Simulation summary

Q: What does HSE06 give for a neutral Sc-on-Pd antisite in Sc2PdAg (Fm-3m) (32-atom cell, from the pure elements) (remark: doubtful: it includes the strain energy of another functional's geometry)?
A: The formation energy is 2.90 eV.

Q: What does HSE06 give for Sr_Ca^{×} in intermetallic Sr2CaAu2 (P4/mbm, No. 127) (40-atom simulation cell, with respect to the elemental phases) (remark: doubtful: it includes the strain energy of another functional's geometry)?
A: The formation energy is 0.19 eV.

Q: What does HSE06 give for Al_Y^{×} in intermetallic Y2Cu3Zn4Al (P-4m2, No. 115) (40-atom simulation cell, with respect to the elemental phases) (remark: doubtful: it includes the strain energy of another functional's geometry)?
A: The formation energy is 2.21 eV.

Q: What does LDA give for S_i^{×} in MgY2S4 (magnesium yttrium sulfide) (Cmc2_1, No. 36) (42-atom simulation cell, with respect to the elemental phases) (remark: doubtful: it includes the strain energy of another functional's geometry)?
A: The formation energy is 0.59 eV.

Q: What does PBEsol give for B_i^{×} in BCl2CsO3Zn2 (R32, No. 155) (36-atom simulation cell, with respect to the elemental phases)?
A: The formation energy is 3.32 eV.

Task: estimate the r2SCAN+rVV10 result for He_i^{×} in LiSrCuF6 (lithium strontium copper fluoride) (P312, No. 149) (27-atom simulation cell, with respect to the elemental phases).
Answer: formation energy 0.32 eV

Q: What does r2SCAN+rVV10 give for a neutral Al vacancy in K3AlO3 (C2/m) (28-atom cell, from the pure elements)?
A: The formation energy is 11.13 eV.

Q: What does LDA give for V_Al^{×} (site 4 of 5) in intermetallic ZnGa3Al12 (P4/mmm, No. 123) (32-atom simulation cell, with respect to the elemental phases) (remark: doubtful: it includes the strain energy of another functional's geometry)?
A: The formation energy is 0.29 eV.

Task: estimate the r²SCAN result for H_i^{×} in Cd2Mg2S3Se (Cmmm, No. 65) (32-atom simulation cell, with respect to the elemental phases).
Answer: formation energy 1.53 eV

Task: estimate the HSE06 result for a neutral Pt vacancy in Pt2AuCu9 (P4/mmm) (48-atom cell, from the pure elements) (remark: doubtful: it includes the strain energy of another functional's geometry).
Answer: formation energy 2.02 eV

Q: What does SevenNet-l3i5+D3(BJ) (machine-learned potential) give for a neutral C vacancy in HgC4N2H4Br2 (C2/m) (26-atom cell, from the pure elements) (remark: doubtful: the cell's symmetry or starting geometry may have kept it from a lower structure)?
A: The formation energy is 2.48 eV.

Task: estimate the vdW-DF2 result for V_Cu^{×} (next to 8 Al and 3 Pt) in intermetallic PtNiCu2Al6 (P3m1, No. 156) (30-atom simulation cell, with respect to the elemental phases) (remark: doubtful: it includes the strain energy of another functional's geometry).
Answer: formation energy 0.11 eV

Task: estimate the HSE06 result for V_S^{×} (site 1 of 2) in La4PtS2Se (P2/m, No. 10) (32-atom simulation cell, with respect to the elemental phases) (remark: doubtful: it includes the strain energy of another functional's geometry).
Answer: formation energy 5.12 eV

Q: What does PBEsol give for V_Y^{×} in Y3GaO (yttrium gallium oxide) (Pm-3m, No. 221) (40-atom simulation cell, with respect to the elemental phases)?
A: The formation energy is 0.92 eV.

Task: estimate the MACE-MPA-0 (machine-learned potential) result for V_Ge^{×} (site 3 of 6) in Ge3Si (R3m, No. 160) (Ge-rich limit, 72-atom supercell).
Answer: formation energy 2.18 eV

Q: What does PBEsol give for Ta_W^{×} in intermetallic TaW2 (I4/mmm, No. 139) (W-rich limit, 27-atom supercell)?
A: The formation energy is 0.51 eV.

Task: estimate the PBEsol result for a neutral O vacancy (next to 2 Mg, 1 Sn and 1 Zn) in Mg3ZnSn2O8 (Imm2) (28-atom cell, from the pure elements).
Answer: formation energy 4.45 eV

Task: estimate the PBEsol result for V_Ga^{×} (site 1 of 2) in Ga2In5PSb6 (Cm, No. 8) (42-atom simulation cell, with respect to the elemental phases).
Answer: formation energy 2.23 eV

Q: What does r2SCAN+rVV10 give for V_O^{×} (next to 1 Hf) in Sr4HfCoO8 (strontium hafnium cobalt oxide) (Cmmm, No. 65) (28-atom simulation cell, with respect to the elemental phases) (remark: doubtful: it includes the strain energy of another functional's geometry)?
A: The formation energy is 5.09 eV.

Q: What does MACE-MPA-0 (machine-learned potential) give for V_O^{×} (next to 3 Mg and 1 Pd) in Mg2PdO4 (magnesium palladium oxide) (Imma, No. 74) (56-atom simulation cell, with respect to the elemental phases)?
A: The formation energy is 2.62 eV.

Q: What does PBEsol give for V_Hf^{×} in intermetallic HfCuAl5 (P4/mmm, No. 123) (28-atom simulation cell, with respect to the elemental phases)?
A: The formation energy is 1.38 eV.

Q: What does r²SCAN give for a neutral Ga vacancy (site 2 of 2) in ScInGaN3 (P3m1) (36-atom cell, from the pure elements)?
A: The formation energy is 6.25 eV.

Q: What does r²SCAN give for Ga_Sb^{×} (site 3 of 3) in AlGa5P3Sb3 (Pmm2, No. 25) (24-atom simulation cell, with respect to the elemental phases)?
A: The formation energy is 1.06 eV.

Q: What does r²SCAN give for N_i^{×} in intermetallic TaFe4In (F-43m, No. 216) (24-atom simulation cell, with respect to the elemental phases) (remark: doubtful)?
A: The formation energy is 0.78 eV.